{"compound": "wurtzite AlN", "space_group": "P6_3mc", "system": "defect pair of a Ga dopant on an Al site and an Y dopant on an Al site, charge +1, spin 1/2, about C1 symmetry, nucleus: Al with 4 N at 1.85 to 1.91 Å, 1.91 Å from the atom with the most spin", "method": "r2SCAN on HSE06 geometries", "remark": "the isotropic part lacks core polarization", "²⁷Al Fermi contact coupling A_iso [MHz]": -23.3, "axial part b of the aluminum-27 hyperfine interaction (A∥ = A_iso + 2b) [MHz]": 0.46}
{"compound": "alpha-Al2O3", "space_group": "R-3c", "system": "W at an interstitial site, charge +2, spin 1, about S6 symmetry, nucleus: Al with 6 O at 1.78 to 2.18 Å, 2.31 Å from the atom with the most spin, mean of 2 alike", "method": "HSE06", "remark": "the isotropic part lacks core polarization", "²⁷Al Fermi contact coupling A_iso [MHz]": -22.1, "axial part b of the aluminum-27 hyperfine interaction (A∥ = A_iso + 2b) [MHz]": 0.43}
{"compound": "zircon (ZrSiO4)", "system": "Al dopant on a Si site, charge 0, spin 1/2, about Cs symmetry, nucleus: Al with 4 O at 1.70 to 1.82 Å, part of the defect, 1.82 Å from the atom with the most spin", "method": "r2SCAN on HSE06 geometries", "remark": "a lower, rearranged state exists; the isotropic part lacks core polarization", "²⁷Al Fermi contact coupling A_iso [MHz]": -22.8, "axial part b of the aluminum-27 hyperfine interaction (A∥ = A_iso + 2b) [MHz]": 1.10}
{"compound": "ordered Hf0.5Zr0.5O2", "space_group": "Pc", "system": "defect pair of an Al dopant on a Zr site and a N dopant on an O site, polar orthorhombic phase, Hf and Zr in alternate (001) planes, charge +1, spin 1/2, on the O site with 1 Hf and 2 Zr at a mean 2.11 Å, about C1 symmetry, nucleus: Al with 4 O at 1.81 to 2.01 Å and 1 N at 1.93 Å, part of the defect, 1.93 Å from the atom with the most spin", "method": "PBEsol on HSE06 geometries", "remark": "the isotropic part lacks core polarization", "²⁷Al Fermi contact coupling A_iso [MHz]": -30.9, "axial part b of the aluminum-27 hyperfine interaction (A∥ = A_iso + 2b) [MHz]": 0.72}
{"compound": "HfO2", "space_group": "Pca2_1", "system": "defect pair of an Al dopant on a Hf site and an O monovacancy, charge +2, spin 1/2, on the O site with 4 Hf at a mean 2.18 Å, about C1 symmetry, nucleus: Al with 6 O at 1.92 to 1.96 Å, part of the defect, 1.93 Å from the atom with the most spin", "method": "PBEsol on HSE06 geometries", "remark": "the electron may be partly the host's own; the isotropic part lacks core polarization", "²⁷Al Fermi contact coupling A_iso [MHz]": -21.9, "axial part b of the aluminum-27 hyperfine interaction (A∥ = A_iso + 2b) [MHz]": 0.72}
{"compound": "A-type La2O3", "system": "defect pair of an Al dopant on a La site and a Zr dopant on a La site, charge 0, spin 1/2, about Cs symmetry, nucleus: Al with 4 O at 1.78 to 1.84 Å, 1 Zr at 3.12 Å and 2 La at 3.23 Å, part of the defect, 3.12 Å from the atom with the most spin", "method": "r2SCAN on HSE06 geometries", "remark": "this charge is never the stable one; the isotropic part lacks core polarization", "²⁷Al Fermi contact coupling A_iso [MHz]": 42.1, "axial part b of the aluminum-27 hyperfine interaction (A∥ = A_iso + 2b) [MHz]": 0.61}
{"compound": "rutile SnO2", "space_group": "P42/mnm", "system": "Al on Sn's site next to F on O's site, charge +1, spin 1/2, about Cs symmetry, nucleus: Al with 5 O at 1.85 to 2.04 Å, part of the defect, 2.04 Å from the atom with the most spin", "method": "PBEsol on HSE06 geometries", "remark": "the isotropic part lacks core polarization", "²⁷Al Fermi contact coupling A_iso [MHz]": -14.6, "axial part b of the aluminum-27 hyperfine interaction (A∥ = A_iso + 2b) [MHz]": 0.45}